Formula	Symmetry	Case	Functional	Remark	Result
barium zinc chloride BaZnCl₄	#60	(001) slab, 3.4 Å thin film	HSE06 hybrid DFT	-	ionization energy 8.23 eV
RbBrCl2	P63/mmc	Te substituting for Br, 1 in 8	DD-RSH-CAM	-	calculated gap between filled and empty levels 3.490 eV; net spin moment of the cell 1 μB; largest spin moment on one atom 0.648 μB
ScPtAl intermetallic	#62	(001) slab, 11.3 Å thin film	optPBE-vdW	doubtful: it includes the strain energy of another functional's geometry	surface energy 1.67 J/m2
zinc molybdenum oxide Zn₃Mo₂O₉	#11	Fe-for-Mo substitution (site 2 of 2), 1 out of 4	B1WC	-	calculated widest gap near the Fermi level 2.707 eV; calculated gap between filled and empty levels 2.707 eV; net spin moment of the cell 2 μB; largest spin moment on one atom 1.344 μB
gallium aluminum arsenide Ga₄Al₃As₇	#44	neutral antisite Al on the Ga sublattice (site 1 of 4), calculated in a cell of 28 atoms	GGA-PBEsol	-	mean outward shift of the defect site's first shell of neighbours 0.001 Å; largest shift of a host atom 0.004 Å
Sc4Zn	I4/mmm	(101) surface, 6.4 Å film	GGA-PBEsol	-	surface energy 1.43 J/m2
WMo3S4Te4	Pmm2	neutral Te vacancy (next to 3 Mo), 24-atom cell, from the pure elements	rVV10	-	formation energy 2.46 eV
niobium gallium carbide MAX phase	-	Cl-for-C substitution, 1 out of 8	GGA-PBEsol	-	density of states within about 0.4 eV of the Fermi level 0.458 states/eV per atom